{"formula": "AuSnSb2", "sg": "No. 65", "case": "2 GPa", "xc": "rev-vdW-DF2", "remark": "without LO-TO splitting", "top zone-centre optical mode [cm^-1]": 139}
{"formula": "YFeAl2", "sg": "No. 63", "xc": "r2SCAN", "remark": "without LO-TO splitting", "top zone-centre optical mode [cm^-1]": 342}